Computed values

| Crystal | Functional | Result |
|---|---|---|
| protolytic elimination of HCl from ScCl2I + HI to form ScClI2 in the gas phase | ωB97X-D3(BJ) | Sc–Cl interatomic distance for the bond that reacts in the first reactant 2.26 Å; first-reactant Mayer bond order for the Sc–Cl bond that undergoes reaction 1.11; Hirshfeld charge q_Sc in reactant 1 0.62 e; R_H–I (reacting bond in reactant 2) 1.61 Å; Mayer bond order of the reacting H-I bond in the second reactant 0.99 |
| protolytic elimination of HCl from ScCl2F + HF to form ScClF2 in the gas phase | ωB97X-D3(BJ) | Sc–Cl interatomic distance for the bond that reacts in the first reactant 2.28 Å; first-reactant Mayer bond order for the Sc–Cl bond that undergoes reaction 1.05; Hirshfeld charge q_Sc in reactant 1 0.80 e; R_H–F (reacting bond in reactant 2) 0.93 Å; Mayer bond order of the reacting H-F bond in the second reactant 0.97 |